{"formula": "PbZnIn4V6O24", "sg": "No. 12", "case": "element: O", "xc": "r2SCAN+U", "O vacancy formation energy E_vac at the surface [eV]": -0.20}
{"formula": "LaPd3Ga8", "sg": "No. 221", "xc": "DFT-r2SCAN", "mean atomic volume [Å3/atom]": 18.8}